{"formula": "amorphous Al₂O₃ surface at a coverage of 7.2 OH per nm²", "case": "Cl atom (bonded to Si) of intact adsorbed Si(nPr)Cl3, surface concentration Γ = 0.90 nm⁻²", "xc": "PBEsol ΔSCF on r2SCAN+rVV10 geometries", "remark": "not checked against measurements; one small patch, and a learned potential made the glass; the surface is metastable, as it has a lower form; at best metastable, as a reacted form is lower; a bond of the surface opens", "core-level Cl 2p3/2 binding-energy shift (relative to Cl bonded to Si in gaseous Si(nPr)Cl3) [eV]": -1.32}